DFT results

Within r2SCAN+rVV10, a Br atom (bonded to H, and to Ni of the surface) of intact adsorbed HBr on bare NiSi(010), in the setting Pnma, whose b is the shortest axis (coverage 0.89 per nm²) (remark: the thin slab distorts; the surface is metastable, as it has a lower form; at best metastable, as a reacted form is lower) is found to have a d(Br–H) of 1.43 angstrom, a Br–Ni(surf) bond length of 2.58 angstrom and a height z (z = 0 at the top heavy atom of the adsorbate-free surface) of 2.6 angstrom.